Simulation summary

crystal  space group  theory  calculated direct band gap [eV]
PbThI6  P-31c  HSE06  3.21